DFT results

Within GGA-PBEsol, a neutral Ga-on-Ru antisite (6-fold site) in Y3Ru3Ga8 (C2/m) (28-atom cell) is found to have a N(E) within ~0.4 eV of E$_{F}$ of 0.508 states/eV per atom.

A neutral lead monovacancy in monoclinic HgPb$_{2}$S$_{2}$I$_{2}$ (C2/m) (supercell size: 35 atoms) was studied in r2SCAN+rVV10, where its average outward relaxation of the first-neighbor shell around the defect equals -0.139 Å and its largest displacement of a host atom equals 0.232 Å.

Within GGA-PBEsol, orthorhombic LaBaNO (Pca2$_{1}$) is found to have a S-wave velocity of the polycrystalline material of 1.510 km/s and a Debye characteristic temperature from elastic data of 179.4 K.

Within BEEF-vdW, TiWRu6Al4 (Pmmm) is found to have a theoretical electronic band gap of 0.00 eV.

A neutral Pd vacancy (4-fold site) in SrPd2GaSn (P4/nmm) (30-atom cell) was studied in MS0, where its N(E) within ~0.4 eV of E$_{F}$ equals 0.513 states/eV per atom.

Within vdW-DF2, the (110) surface of V5MoFe4 (P4/mmm) (8.2 Å film) (remark: doubtful: it includes the strain energy of another functional's geometry) is found to have a surface energy γ of 2.05 J m-2.

a (100)-oriented tetragonal AgLaO surface (P4/nmm) (t$_{film}$ = 8.0 Å) was studied in HSE, where its theoretical min. direct gap equals 0.155 eV.

Within r²SCAN, a nanosheet of BiSeBr (remark: doubtful) is found to have an electron affinity χ of 4.91 eV.

A neutral P interstitial in In2Ga3P5 (C2) (30-atom cell, from the pure elements) was studied in MACE-MPA-0+D3(BJ) (machine-learned potential), where its energy of formation equals 2.40 eV.

PtTeSe4 (P-1) was studied in PET-OMat-S+D3(BJ) (machine-learned potential), where its compression modulus equals 44 GPa.

monoclinic WV$_{2}$Si$_{5}$Ge (C2) was studied in HSE, where its formation energy equals -0.39 eV atom⁻¹.

Within SOGGA, a (001)-oriented orthorhombic In$_{2}$Se surface (Cmcm) (t$_{film}$ = 15.0 Å) is found to have a N(E) within ~0.2 eV of E$_{F}$ of 0.218 states/eV per atom.